Computed values

ωB97X-D3(BJ) predicts that gaseous Ir(NH2)2⁻ (singlet, anion of: diamidoiridium) has an Ir–N distance (center to ligand) of 1.907 Å and a nitrogen–iridium–nitrogen angle of 180 °. ωB97X-D3(BJ) predicts that the gas-phase protolysis Ir(acac)(cod) + N2H4 → Ir(NH2NH)(cod) + Hacac (Hacac: acetylacetone (enol), acac: acetylacetonate, cod: 1,5-cyclooctadiene) has an interatomic distance R(Ir-N) of the newly created bond in the first product of 2.01 Å, a Mayer bond order between the newly bonded Ir and N atoms in the first product of 1.26, a q_Ir (Hirshfeld, product 1) of 0.14 e, a new H–O bond length in the second product of 1.01 Å and a H-O Mayer BO (bond formed, product 2) of 0.86. ωB97X-D3(BJ) predicts that the gas-phase ligand exchange Ir(acac)(CO)2 + SiH3N(CH3)2 → Ir(N(CH3)2)(CO)2 + SiH3OC(CH3)(CHC(CH3)(O)) (acac: acetylacetonate) has an interatomic distance R(Ir-N) of the newly created bond in the first product of 1.91 Å, a Mayer bond order between the newly bonded Ir and N atoms in the first product of 1.10 and a q_Ir (Hirshfeld, product 1) of 0.06 e. ωB97X-D3(BJ) predicts that the transition state of the gas-phase ligand exchange Ir(Me-amd)(CO)2 + BH3 → IrH(CO)2 + BH2N(C(CH3)(NCH3))(CH3) (singlet path, step 2 of 2; Me-amd: N,N'-dimethylacetamidinate) has an interatomic distance R(Ir-N) for the bond cleaved during the reaction of 2.07 Å, a Mayer bond order (MBO) of the Ir–N bond cleaved during the reaction of 0.49, an interatomic distance R(B-H) for the bond cleaved during the reaction of 2.04 Å, a Mayer bond order (MBO) of the B–H bond cleaved during the reaction of 0.13, a r_Ir–H (bond formed during the reaction) of 1.63 Å and a Mayer bond order for the iridium–hydrogen bond established in the course of the reaction of 0.76. ωB97X-D3(BJ) predicts that gaseous Ir(Me-amd) (name: (N,N'-dimethylacetamidinato)iridium) has an Ir–N distance (center to ligand) of 1.981 Å and a nitrogen–iridium–nitrogen angle of 65 °. ωB97X-D3(BJ) gives gaseous IrCp(py)⁻ (doublet, rearranged, anion of: (cyclopentadienyl)(pyridine)iridium) (remark: the ion is at best metastable) a r(Ir-N) of 3.488 Å.